Crystal & Case & Method & Remark & ν̃_harm [1/cm] \\
\hline
α-cristobalite SiO$_{2}$(101) with a single-silanol density of 4.9 nm⁻² & band of the antisymmetric B-Cl stretch of Cl bonded to B (mixed with the skeletal bend at B bonded to two Cl and O; one mode per cell) at the reacting site after the step O-SiMe3* + BCl3 → O-BCl2* + SiMe3Cl (earlier: SiMe3(NMe2) binds at O-H and loses NMe2 as HNMe2), cell covering 1.6 square nanometres & GGA-PBEsol & such values missed their lab check in r2SCAN+rVV10; the product may have lower forms & 895 \\